First-principles data

crystal; symmetry; system; method; remark; result
1T-TaS2; -; -; LDA; -; "density of states within about 0.2 eV of the Fermi level 0.527 states/eV per atom; mean Fermi velocity 5.070 10⁵ m/s"
TiCrC2; R-3m; (11-20) surface, 7.3 Å film; PBEsol; -; density of states within about 0.2 eV of the Fermi level 0.568 states/eV per atom
PdPtFe2(110); #47; 8.8 Å thick layer; PBE; -; "density of states within about 0.2 eV of the Fermi level 0.920 states/eV per atom; spin polarisation near the Fermi level -61.92 %; largest spin moment on one atom 3.086 μB"
In2AlNSb2; I-4m2; -; PBE; -; density of states within about 0.2 eV of the Fermi level 0.337 states/eV per atom
Ti2O3(0001); #167; 9.2 Å thick layer; PBEsol+D3(BJ); -; density of states within about 0.2 eV of the Fermi level 0.988 states/eV per atom
krutaite (CuSe2); -; (001) slab, 12.1 Å thick layer; PBE; -; density of states within about 0.2 eV of the Fermi level 0.572 states/eV per atom
PdPtSi2(010); #31; 16.6 Å thick layer; LDA; -; density of states within about 0.2 eV of the Fermi level 0.372 states/eV per atom
Mg3Bi; Pm-3m; (111) surface, 10.5 Å film; PBE+D3(BJ); doubtful; density of states within about 0.2 eV of the Fermi level 0.448 states/eV per atom